Relaxed structures from a DFT study of Pt at the coincidence interface of Mo(110) with β-Si3N4(0001)

They can include metastable forms and reference structures, such as a clean host or a free molecule. Learned potentials proposed many of the starting structures, and made any amorphous part.

A periodic cell (Mo89N64PtSi48), relaxed in r2SCAN with the first 43 atoms held:
202
Lattice="0 7.7175 0 -13.6428 0 0 -1.589 -1.1952 25.0863" pbc="T T T"
Mo -8.42 0.877 0.298
Mo -11.044 1.123 0.42
Mo -5.679 1.087 0.377
Mo -12.134 3.573 0.398
Mo -6.43 3.648 0.365
Mo -1.152 3.65 0.389
Mo -9.145 3.692 0.401
Mo -12.894 6.326 0.419
Mo -1.97 6.362 0.403
Mo -0.095 1.065 0.539
Mo -3.803 3.901 0.468
Mo -4.747 6.328 0.488
Mo -2.956 1.171 0.599
Mo -10.226 6.048 0.669
Mo -7.429 6.262 0.733
N -11.529 1.501 22.033
N -2.222 1.028 22.066
N -6.637 1.457 22.091
Si -14.833 2.458 22.116
N -9.056 4.964 22.099
N -4.761 5.199 22.065
N -13.46 5.405 22.12
Si -10.848 -0.092 22.189
Si -8.401 1.648 22.213
Si -4.013 3.615 22.18
N -2.261 3.849 22.215
Si -1.586 5.47 22.223
Si -7.99 6.339 22.232
N -9.079 0.025 22.329
N -4.514 -0.034 23.431
Si -12.052 2.371 23.426
N -13.751 2.521 23.428
Si -2.784 0.249 23.51
Si -5.623 1.343 23.496
Si -12.49 5.491 23.542
Si -5.175 6.053 23.508
N -11.491 -0.788 23.635
N -8.998 2.539 23.582
N -4.45 2.666 23.573
N -11.335 4.028 23.596
Si -9.538 4.213 23.588
N -6.906 6.341 23.62
N -2.11 6.243 23.74
Mo -10.149 2.36 2.579
Mo -7.402 2.404 2.602
Mo -13.804 4.978 2.607
Mo -11.977 7.519 2.644
Mo -6.492 -0.103 2.718
Mo -12.895 2.395 2.7
Mo -4.694 2.442 2.673
Mo -1.962 2.448 2.659
Mo -11.072 4.912 2.688
Mo -8.305 4.929 2.747
Mo -5.584 4.97 2.725
Mo -2.874 5.013 2.677
Mo -1.064 7.54 2.674
Mo -9.244 7.551 2.684
Mo -3.798 7.557 2.682
Mo -13.786 1.12 4.893
Mo -11.057 1.108 4.903
Mo -8.34 1.115 4.882
Mo -5.587 1.127 4.889
Mo -2.862 1.123 4.908
Mo -11.978 3.671 4.9
Mo -9.241 3.67 4.89
Mo -6.497 3.683 4.906
Mo -3.759 3.7 4.912
Mo -1.049 3.704 4.909
Mo -12.878 6.254 4.894
Mo -10.162 6.257 4.9
Mo -7.416 6.265 4.915
Mo -4.688 6.263 4.915
Mo -1.953 6.268 4.915
Mo -11.971 -0.17 7.121
Mo -9.226 -0.166 7.112
Mo -6.498 -0.156 7.14
Mo -3.755 -0.16 7.143
Mo -1.042 -0.155 7.142
Mo -12.867 2.417 7.141
Mo -10.138 2.407 7.107
Mo -7.393 2.417 7.105
Mo -4.661 2.416 7.116
Mo -1.947 2.418 7.142
Mo -11.056 4.967 7.138
Mo -8.324 4.992 7.101
Mo -5.57 4.992 7.139
Mo -13.769 4.977 7.17
Mo -2.85 4.998 7.157
Mo -11.057 1.087 9.309
Mo -8.312 1.142 9.311
Mo -5.595 1.063 9.307
Mo -9.183 3.717 9.3
Mo -6.489 3.71 9.273
Mo -12.852 6.268 9.348
Mo -2.86 1.102 9.365
Mo -13.792 1.189 9.387
Mo -11.898 3.659 9.428
Mo -3.753 3.712 9.38
Mo -1.045 3.725 9.406
Mo -10.146 6.238 9.379
Mo -7.399 6.247 9.363
Mo -4.695 6.258 9.429
Mo -1.966 6.287 9.429
Mo -9.158 -0.127 11.372
Mo -4.706 2.423 11.368
Mo -12.013 -0.039 11.526
Mo -7.29 2.418 11.478
Pt -10.12 2.524 11.456
Mo -8.285 4.834 11.549
Mo -13.558 5.009 11.524
Mo -1.016 -0.155 11.55
Mo -6.475 -0.096 11.624
Mo -12.9 2.415 11.616
Mo -5.652 5.037 11.648
Mo -2.062 2.293 11.722
Mo -2.848 5.008 11.663
Mo -10.936 5.196 11.709
Mo -3.78 -0.053 11.76
N -2.338 0.68 13.143
N -6.806 1.321 13.44
N -2.361 3.654 13.361
N -11.793 1.156 13.452
Si -8.551 1.615 13.503
Si -4.105 3.517 13.502
N -9.214 5.016 13.492
N -4.665 5.183 13.497
Si -1.359 6.108 13.474
Si -8.036 6.34 13.55
Si -10.899 -0.383 13.631
N -9.187 -0.018 13.619
Si -14.309 3.361 13.606
N -13.672 5.014 13.802
N -4.609 0.013 14.699
Si -2.847 0.257 14.809
Si -5.716 1.398 14.82
N -11.401 3.773 14.813
Si -5.267 6.095 14.85
Si -12.109 2.131 14.853
Si -9.657 4.055 14.872
N -13.828 2.473 14.998
N -8.935 2.468 14.96
N -4.628 2.768 14.969
Si -12.45 5.156 15.035
N -7.032 6.25 14.966
N -2.043 6.441 15.006
N -11.42 6.56 15.077
N -2.351 1.085 16.292
N -6.645 1.423 16.328
Si -1.259 2.46 16.345
N -2.303 3.884 16.291
N -4.795 5.28 16.333
Si -10.87 -0.232 16.445
N -9.115 -0.024 16.384
N -11.627 1.353 16.351
Si -8.405 1.597 16.379
Si -4.067 3.671 16.354
N -9.134 4.874 16.353
Si -1.567 5.485 16.386
Si -8.06 6.273 16.392
N -13.451 5.273 16.46
N -4.586 0.012 17.733
Si -2.828 0.21 17.75
Si -5.635 1.431 17.761
Si -12.132 2.248 17.763
N -13.903 2.403 17.786
N -8.879 2.455 17.825
N -4.572 2.842 17.8
N -11.404 3.859 17.788
Si -9.636 4.048 17.803
Si -5.301 6.116 17.778
N -7.066 6.269 17.829
N -2.062 6.335 17.825
Si -12.447 5.279 17.871
N -11.375 6.68 17.893
N -2.303 1.031 19.206
N -11.615 1.43 19.215
N -6.61 1.459 19.222
Si -1.241 2.443 19.225
Si -4.046 3.67 19.249
N -2.285 3.865 19.241
N -9.108 4.895 19.242
N -4.806 5.263 19.219
Si -10.85 -0.16 19.3
N -9.092 0.016 19.316
Si -8.374 1.626 19.278
N -13.444 5.336 19.295
Si -1.574 5.478 19.281
Si -8.048 6.308 19.287
Si -12.107 2.318 20.624
N -13.872 2.447 20.642
N -4.569 0.002 20.676
Si -2.808 0.19 20.651
Si -5.614 1.427 20.658
N -8.866 2.478 20.722
N -4.53 2.813 20.69
N -11.386 3.929 20.713
Si -9.607 4.083 20.701
Si -12.431 5.348 20.711
Si -5.286 6.102 20.667
N -7.045 6.306 20.725
N -2.081 6.305 20.735
N -11.362 -0.969 20.755

A periodic cell (Mo89N64PtSi48), relaxed in r2SCAN with the first 43 atoms held:
202
Lattice="0 7.7175 0 -13.6428 0 0 -1.589 -1.1952 25.0863" pbc="T T T"
Mo -8.42 0.877 0.298
Mo -11.044 1.123 0.42
Mo -5.679 1.087 0.377
Mo -12.134 3.573 0.398
Mo -6.43 3.648 0.365
Mo -1.152 3.65 0.389
Mo -9.145 3.692 0.401
Mo -12.894 6.326 0.419
Mo -1.97 6.362 0.403
Mo -0.095 1.065 0.539
Mo -3.803 3.901 0.468
Mo -4.747 6.328 0.488
Mo -2.956 1.171 0.599
Mo -10.226 6.048 0.669
Mo -7.429 6.262 0.733
N -11.529 1.501 22.033
N -2.222 1.028 22.066
N -6.637 1.457 22.091
Si -14.833 2.458 22.116
N -9.056 4.964 22.099
N -4.761 5.199 22.065
N -13.46 5.405 22.12
Si -10.848 -0.092 22.189
Si -8.401 1.648 22.213
Si -4.013 3.615 22.18
N -2.261 3.849 22.215
Si -1.586 5.47 22.223
Si -7.99 6.339 22.232
N -9.079 0.025 22.329
N -4.514 -0.034 23.431
Si -12.052 2.371 23.426
N -13.751 2.521 23.428
Si -2.784 0.249 23.51
Si -5.623 1.343 23.496
Si -12.49 5.491 23.542
Si -5.175 6.053 23.508
N -11.491 -0.788 23.635
N -8.998 2.539 23.582
N -4.45 2.666 23.573
N -11.335 4.028 23.596
Si -9.538 4.213 23.588
N -6.906 6.341 23.62
N -2.11 6.243 23.74
Mo -10.162 2.357 2.578
Mo -7.416 2.399 2.603
Mo -0.175 4.975 2.601
Mo -11.988 7.515 2.642
Mo -6.505 -0.108 2.719
Mo -12.91 2.391 2.695
Mo -4.71 2.438 2.675
Mo -1.98 2.447 2.656
Mo -11.085 4.908 2.681
Mo -8.317 4.923 2.745
Mo -5.6 4.965 2.722
Mo -2.89 5.011 2.676
Mo -9.252 7.547 2.678
Mo -1.079 7.536 2.67
Mo -3.817 7.556 2.68
Mo -13.821 1.115 4.88
Mo -11.081 1.098 4.887
Mo -8.362 1.11 4.88
Mo -5.619 1.121 4.892
Mo -2.896 1.116 4.908
Mo -12.003 3.662 4.891
Mo -9.263 3.661 4.884
Mo -6.523 3.671 4.907
Mo -3.794 3.691 4.909
Mo -1.083 3.695 4.899
Mo -12.906 6.247 4.88
Mo -10.183 6.248 4.894
Mo -7.443 6.254 4.917
Mo -4.719 6.254 4.915
Mo -1.986 6.262 4.906
Mo -12.016 -0.17 7.104
Mo -9.258 -0.167 7.097
Mo -6.531 -0.179 7.144
Mo -3.799 -0.17 7.14
Mo -1.083 -0.177 7.135
Mo -12.921 2.393 7.102
Mo -10.176 2.393 7.107
Mo -7.446 2.409 7.127
Mo -4.716 2.403 7.126
Mo -2 2.408 7.131
Mo -13.823 4.973 7.137
Mo -11.088 4.965 7.108
Mo -8.357 4.955 7.103
Mo -5.612 4.975 7.144
Mo -2.903 4.985 7.153
Mo -10.139 6.28 9.24
Mo -11.104 1.118 9.323
Mo -8.352 1.113 9.339
Mo -5.646 1.052 9.317
Mo -12.015 3.612 9.334
Mo -6.564 3.697 9.306
Mo -12.889 6.242 9.334
Mo -2.921 1.09 9.365
Mo -13.862 1.155 9.358
Mo -9.293 3.683 9.367
Mo -3.812 3.698 9.391
Mo -1.11 3.705 9.374
Mo -7.458 6.226 9.354
Mo -4.754 6.24 9.438
Mo -2.025 6.277 9.413
Mo -9.262 -0.202 11.421
Mo -4.777 2.428 11.371
Mo -13.736 4.993 11.448
Pt -11.027 5.05 11.379
Mo -1.048 -0.153 11.541
Mo -12.062 -0.064 11.489
Mo -7.432 2.402 11.505
Mo -6.518 -0.1 11.623
Mo -10.175 2.269 11.597
Mo -12.92 2.42 11.56
Mo -8.306 4.795 11.646
Mo -2.104 2.28 11.726
Mo -5.69 5.039 11.65
Mo -2.867 5.011 11.672
Mo -3.804 -0.067 11.771
N -2.341 0.686 13.135
N -11.554 1.413 13.35
N -2.368 3.648 13.368
N -6.801 1.317 13.455
Si -4.114 3.518 13.504
N -4.66 5.189 13.502
Si -1.316 6.125 13.476
Si -10.903 -0.291 13.571
Si -8.543 1.57 13.595
Si -14.307 3.368 13.587
N -8.888 4.907 13.597
Si -7.937 6.354 13.61
N -9.165 -0.081 13.672
N -13.649 5.006 13.777
N -4.573 0.027 14.706
Si -2.82 0.267 14.805
Si -5.7 1.397 14.836
N -11.322 3.851 14.836
Si -12.024 2.232 14.852
Si -9.565 4.06 14.921
Si -5.215 6.108 14.873
N -8.922 2.443 15.033
N -13.767 2.478 14.97
N -4.618 2.773 14.979
Si -12.414 5.201 14.994
N -6.955 6.319 15.034
N -2.017 6.447 14.999
N -11.433 6.644 15.013
N -2.31 1.092 16.282
N -11.584 1.391 16.333
Si -1.209 2.463 16.327
N -2.261 3.882 16.281
Si -10.846 -0.206 16.42
N -9.087 -0.023 16.413
N -6.618 1.427 16.352
Si -8.375 1.592 16.431
Si -4.03 3.669 16.358
N -9.083 4.889 16.393
N -13.413 5.29 16.434
N -4.744 5.284 16.35
Si -1.533 5.489 16.375
Si -8.015 6.291 16.427
N -4.552 0.017 17.736
Si -2.794 0.215 17.742
Si -5.604 1.435 17.775
Si -12.101 2.263 17.76
N -13.872 2.41 17.778
N -4.54 2.844 17.806
N -11.377 3.873 17.797
Si -9.611 4.059 17.826
Si -5.265 6.121 17.791
N -2.032 6.338 17.815
N -8.858 2.463 17.857
Si -12.423 5.293 17.855
N -7.03 6.279 17.861
N -11.359 6.7 17.868
N -2.279 1.033 19.201
N -11.598 1.435 19.211
N -6.591 1.462 19.23
Si -1.22 2.447 19.217
N -2.264 3.868 19.238
N -4.781 5.265 19.23
Si -10.835 -0.156 19.292
N -9.075 0.019 19.326
Si -8.355 1.628 19.298
Si -4.023 3.672 19.254
N -9.093 4.906 19.26
N -13.425 5.342 19.282
Si -1.554 5.482 19.275
Si -8.028 6.313 19.303
Si -2.795 0.191 20.646
Si -12.099 2.319 20.623
N -13.864 2.448 20.642
N -11.357 -0.965 20.747
N -4.557 0.004 20.677
Si -5.602 1.428 20.665
N -8.86 2.481 20.731
N -4.517 2.813 20.692
N -11.38 3.93 20.715
Si -9.603 4.086 20.707
Si -12.425 5.35 20.708
Si -5.274 6.106 20.672
N -7.032 6.31 20.737
N -2.069 6.306 20.729

A periodic cell (Mo89N64PtSi48), relaxed in r2SCAN with the first 43 atoms held:
202
Lattice="0 7.7175 0 -13.6428 0 0 -1.589 -1.1952 25.0863" pbc="T T T"
Mo -8.42 0.877 0.298
Mo -11.044 1.123 0.42
Mo -5.679 1.087 0.377
Mo -12.134 3.573 0.398
Mo -6.43 3.648 0.365
Mo -1.152 3.65 0.389
Mo -9.145 3.692 0.401
Mo -12.894 6.326 0.419
Mo -1.97 6.362 0.403
Mo -0.095 1.065 0.539
Mo -3.803 3.901 0.468
Mo -4.747 6.328 0.488
Mo -2.956 1.171 0.599
Mo -10.226 6.048 0.669
Mo -7.429 6.262 0.733
N -11.529 1.501 22.033
N -2.222 1.028 22.066
N -6.637 1.457 22.091
Si -14.833 2.458 22.116
N -9.056 4.964 22.099
N -4.761 5.199 22.065
N -13.46 5.405 22.12
Si -10.848 -0.092 22.189
Si -8.401 1.648 22.213
Si -4.013 3.615 22.18
N -2.261 3.849 22.215
Si -1.586 5.47 22.223
Si -7.99 6.339 22.232
N -9.079 0.025 22.329
N -4.514 -0.034 23.431
Si -12.052 2.371 23.426
N -13.751 2.521 23.428
Si -2.784 0.249 23.51
Si -5.623 1.343 23.496
Si -12.49 5.491 23.542
Si -5.175 6.053 23.508
N -11.491 -0.788 23.635
N -8.998 2.539 23.582
N -4.45 2.666 23.573
N -11.335 4.028 23.596
Si -9.538 4.213 23.588
N -6.906 6.341 23.62
N -2.11 6.243 23.74
Mo -10.145 2.367 2.575
Mo -7.403 2.415 2.599
Mo -13.8 4.988 2.597
Mo -11.972 7.527 2.639
Mo -6.494 -0.092 2.713
Mo -12.892 2.404 2.693
Mo -4.695 2.452 2.672
Mo -1.962 2.457 2.651
Mo -11.069 4.919 2.685
Mo -8.305 4.937 2.745
Mo -5.587 4.98 2.721
Mo -2.874 5.024 2.671
Mo -9.24 7.561 2.676
Mo -3.803 7.568 2.675
Mo -1.062 7.55 2.668
Mo -13.782 1.14 4.877
Mo -11.049 1.125 4.891
Mo -8.337 1.134 4.881
Mo -5.595 1.144 4.881
Mo -2.864 1.144 4.898
Mo -11.968 3.69 4.885
Mo -9.233 3.687 4.888
Mo -6.499 3.701 4.907
Mo -3.763 3.718 4.896
Mo -1.049 3.725 4.89
Mo -12.87 6.275 4.882
Mo -10.154 6.276 4.9
Mo -7.417 6.28 4.917
Mo -4.692 6.281 4.902
Mo -1.953 6.288 4.89
Mo -11.967 -0.127 7.121
Mo -9.222 -0.137 7.112
Mo -6.494 -0.141 7.131
Mo -3.76 -0.143 7.109
Mo -1.04 -0.118 7.116
Mo -12.866 2.449 7.109
Mo -10.132 2.431 7.104
Mo -7.397 2.442 7.115
Mo -4.667 2.445 7.108
Mo -1.944 2.453 7.111
Mo -13.763 5.026 7.114
Mo -11.043 5.004 7.112
Mo -8.321 5.007 7.117
Mo -5.565 5.008 7.135
Mo -2.856 5.032 7.13
Mo -5.597 1.097 9.304
Mo -2.9 1.113 9.31
Mo -11.045 1.18 9.316
Mo -8.291 1.165 9.322
Mo -9.217 3.716 9.338
Mo -6.49 3.739 9.304
Mo -0.996 3.826 9.308
Mo -12.84 6.318 9.319
Mo -7.391 6.276 9.35
Mo -13.807 1.234 9.368
Mo -11.924 3.733 9.382
Mo -3.734 3.751 9.351
Mo -10.132 6.281 9.353
Mo -4.69 6.296 9.417
Mo -1.942 6.334 9.399
Mo -4.692 2.423 11.31
Mo -9.153 -0.107 11.4
Pt -1.875 2.482 11.385
Mo -0.986 -0.119 11.498
Mo -12.013 -0.048 11.466
Mo -7.356 2.441 11.514
Mo -8.284 4.868 11.543
Mo -13.619 5.072 11.548
Mo -6.433 -0.051 11.63
Mo -10.102 2.401 11.579
Mo -12.736 2.483 11.578
Mo -10.939 5.117 11.614
Mo -5.623 5.091 11.64
Mo -3.684 0.023 11.691
Mo -2.919 5.056 11.66
N -2.238 0.137 13.278
N -11.568 1.411 13.335
N -2.409 3.603 13.264
N -6.807 1.316 13.468
Si -14.34 3.358 13.509
Si -4.15 3.45 13.503
N -9.218 4.993 13.498
N -4.701 5.112 13.531
Si -1.621 6.103 13.527
Si -10.909 -0.308 13.572
Si -8.538 1.602 13.591
Si -8.057 6.321 13.575
N -9.184 -0.035 13.658
N -13.791 5.089 13.789
N -4.647 -0.041 14.764
Si -12.098 2.227 14.827
N -11.434 3.862 14.826
Si -2.892 0.096 14.903
Si -5.725 1.351 14.854
N -13.847 2.455 14.919
Si -9.676 4.078 14.894
Si -5.293 6.037 14.874
N -8.947 2.486 15.018
N -4.629 2.707 14.989
Si -12.527 5.231 14.996
N -7.054 6.229 14.985
N -11.504 6.66 15.014
N -2.203 6.25 15.134
N -2.328 0.996 16.302
N -11.631 1.402 16.315
Si -1.258 2.388 16.311
N -2.316 3.785 16.323
Si -10.9 -0.198 16.414
N -9.138 -0.014 16.396
N -6.661 1.399 16.359
Si -8.416 1.603 16.419
Si -4.082 3.615 16.369
N -9.166 4.897 16.372
N -4.832 5.214 16.357
Si -8.081 6.282 16.409
N -13.474 5.27 16.463
Si -1.6 5.382 16.456
N -4.589 -0.027 17.75
Si -2.826 0.157 17.774
Si -5.639 1.394 17.782
Si -12.136 2.258 17.753
N -13.905 2.375 17.762
N -4.574 2.798 17.823
N -11.414 3.867 17.801
Si -9.651 4.057 17.819
Si -5.314 6.079 17.787
N -7.079 6.265 17.839
N -8.884 2.467 17.854
Si -12.458 5.286 17.863
N -2.085 6.276 17.872
N -11.401 6.702 17.865
N -2.296 1.004 19.208
N -11.615 1.434 19.204
N -6.616 1.44 19.238
Si -1.24 2.42 19.213
N -4.82 5.233 19.23
Si -10.859 -0.158 19.287
N -9.1 0.017 19.318
Si -8.378 1.625 19.294
Si -4.048 3.645 19.257
N -2.285 3.838 19.259
N -9.121 4.904 19.254
N -13.445 5.327 19.299
Si -1.576 5.45 19.313
Si -8.056 6.31 19.295
Si -12.107 2.315 20.62
N -13.872 2.437 20.636
N -11.366 -0.966 20.748
N -4.569 -0.009 20.68
Si -2.808 0.181 20.658
Si -5.614 1.416 20.666
N -8.868 2.48 20.731
N -4.529 2.799 20.702
N -11.387 3.926 20.72
Si -9.612 4.084 20.707
Si -12.429 5.346 20.711
Si -5.29 6.093 20.668
N -7.047 6.305 20.728
N -2.085 6.295 20.749

A slab (Mo89N64PtSi48), relaxed in r2SCAN with the first 43 atoms held:
202
Lattice="0 7.7175 0 -13.6428 0 0 0 0 36.51" pbc="T T F"
N -2.222 1.028 15.489
N -11.529 1.501 15.456
N -6.637 1.457 15.515
Si -1.19 2.458 15.539
N -9.056 4.964 15.523
N -4.761 5.199 15.489
N -13.46 5.405 15.544
Si -8.401 1.648 15.637
Si -4.013 3.615 15.604
N -2.261 3.849 15.639
Si -1.586 5.47 15.646
Si -10.848 7.625 15.613
Si -7.99 6.339 15.655
N -9.079 0.025 15.752
Si -12.052 2.371 16.849
Si -2.784 0.249 16.934
Si -5.623 1.343 16.92
N -0.108 2.521 16.851
Si -5.175 6.053 16.932
N -4.514 7.683 16.855
N -8.998 2.539 17.006
N -4.45 2.666 16.996
N -11.335 4.028 17.02
Si -9.538 4.213 17.011
Si -12.49 5.491 16.966
N -6.906 6.341 17.044
N -11.491 6.929 17.059
N -2.11 6.243 17.164
Mo -10.009 7.399 18.808
Mo -0.08 2.378 18.908
Mo -10.734 2.497 18.911
Mo -8.019 2.453 18.875
Mo -2.741 2.455 18.899
Mo -0.84 5.131 18.929
Mo -3.559 5.167 18.913
Mo -12.633 7.645 18.93
Mo -7.268 7.608 18.887
Mo -5.392 2.706 18.978
Mo -6.336 5.132 18.998
Mo -1.684 7.586 19.049
Mo -4.545 7.692 19.109
Mo -11.815 4.852 19.179
Mo -9.018 5.067 19.243
N -2.41 3.795 6.496
N -9.098 0.029 6.712
N -1.874 0.228 6.806
N -11.558 1.437 6.894
N -6.64 1.446 6.902
N -9.15 4.947 6.906
N -4.886 5.223 6.892
Si -10.787 0.059 7.144
Si -8.218 1.483 7.144
Si -3.952 3.921 7.078
N -0.086 5.213 7.128
Si -8.269 6.264 7.149
Si -1.35 6.431 7.172
Si -0.992 3.717 7.251
N -4.593 0.026 8.236
Si -5.609 1.453 8.236
Si -12.1 2.283 8.239
Si -5.3 6.111 8.23
Si -2.848 0.13 8.268
N -0.217 2.624 8.311
N -4.47 2.808 8.322
N -11.4 3.899 8.255
Si -9.632 4.082 8.262
N -11.386 6.699 8.349
N -8.932 2.447 8.363
Si -12.441 5.278 8.378
N -7.088 6.366 8.371
N -2.233 6.223 8.6
N -2.277 1.004 9.721
Si -1.247 2.4 9.743
N -2.271 3.824 9.747
N -9.125 0.025 9.76
N -11.676 1.431 9.752
N -6.596 1.494 9.768
Si -8.353 1.641 9.826
Si -4.068 3.679 9.781
N -9.121 4.884 9.784
N -4.857 5.258 9.765
N -13.419 5.354 9.847
Si -8.071 6.301 9.832
Si -10.896 7.574 9.831
Si -1.565 5.426 9.912
N -4.567 0.004 11.194
Si -2.807 0.184 11.186
Si -5.607 1.429 11.198
Si -12.131 2.286 11.191
N -0.251 2.417 11.191
N -4.537 2.831 11.228
N -11.397 3.889 11.228
Si -9.633 4.071 11.231
Si -5.298 6.114 11.199
N -8.873 2.476 11.256
Si -12.431 5.311 11.272
N -7.071 6.307 11.255
N -2.059 6.304 11.317
N -11.371 6.725 11.267
N -2.283 1.023 12.634
N -11.609 1.448 12.632
Si -1.235 2.44 12.64
N -4.817 5.254 12.647
N -9.089 0.032 12.724
N -6.601 1.466 12.652
Si -8.361 1.639 12.706
Si -4.037 3.67 12.676
N -2.274 3.861 12.685
N -9.106 4.912 12.672
N -13.426 5.346 12.709
Si -1.559 5.468 12.746
Si -8.046 6.323 12.714
Si -10.847 7.578 12.706
Si -12.103 2.324 14.049
N -4.564 0 14.108
Si -2.804 0.191 14.077
Si -5.609 1.426 14.087
N -0.224 2.45 14.062
N -8.862 2.483 14.147
N -4.523 2.81 14.117
N -11.38 3.932 14.144
Si -9.604 4.088 14.126
Si -12.423 5.352 14.132
Si -5.284 6.102 14.091
N -7.044 6.314 14.15
N -2.077 6.306 14.178
N -11.358 6.758 14.162
Mo -11.74 1.159 21.086
Mo -9.004 1.202 21.112
Mo -1.758 3.775 21.105
Mo -13.568 6.319 21.147
Mo -6.294 1.242 21.185
Mo -3.563 1.245 21.165
Mo -0.847 1.193 21.208
Mo -12.668 3.711 21.193
Mo -7.187 3.77 21.233
Mo -4.474 3.815 21.183
Mo -10.84 6.349 21.189
Mo -2.662 6.338 21.181
Mo -8.092 6.414 21.231
Mo -5.406 6.362 21.188
Mo -9.901 3.728 21.255
Mo -13.572 2.466 23.394
Mo -10.84 2.47 23.404
Mo -8.105 2.479 23.421
Mo -5.374 2.492 23.415
Mo -2.656 2.5 23.403
Mo -11.758 5.054 23.41
Mo -9.03 5.064 23.427
Mo -6.299 5.06 23.42
Mo -3.563 5.068 23.398
Mo -0.835 5.052 23.394
Mo -12.654 7.619 23.407
Mo -9.942 7.636 23.399
Mo -7.202 7.646 23.406
Mo -4.471 7.642 23.412
Mo -1.745 7.632 23.392
Mo -11.754 1.197 25.626
Mo -9.025 1.204 25.642
Mo -6.293 1.208 25.647
Mo -3.558 1.201 25.63
Mo -0.834 1.202 25.621
Mo -12.658 3.772 25.63
Mo -9.927 3.767 25.641
Mo -7.204 3.778 25.644
Mo -4.467 3.785 25.634
Mo -1.742 3.772 25.626
Mo -13.574 6.343 25.628
Mo -10.844 6.349 25.643
Mo -8.119 6.346 25.639
Mo -5.38 6.353 25.639
Mo -2.659 6.352 25.639
Mo -5.354 2.522 27.83
Mo -7.229 7.603 27.832
Mo -13.57 2.484 27.871
Mo -10.843 2.499 27.875
Mo -8.096 2.483 27.904
Mo -2.651 2.474 27.876
Mo -11.75 5.064 27.872
Mo -9.022 5.069 27.885
Mo -6.293 5.061 27.895
Mo -3.563 5.056 27.877
Mo -0.838 5.055 27.873
Mo -12.664 7.636 27.875
Mo -9.937 7.648 27.881
Mo -4.495 7.638 27.901
Mo -1.747 7.624 27.87
Mo -11.754 1.211 30.018
Pt -6.294 1.203 29.994
Mo -3.491 1.158 30.018
Mo -0.839 1.195 30.018
Mo -9.098 1.251 30.019
Mo -4.498 3.741 29.989
Mo -12.653 3.767 30.001
Mo -9.922 3.786 30.016
Mo -7.262 3.844 30.018
Mo -1.754 3.757 29.988
Mo -5.323 6.281 30.016
Mo -2.67 6.339 30.012
Mo -13.579 6.355 29.998
Mo -10.831 6.369 29.995
Mo -8.088 6.382 29.989
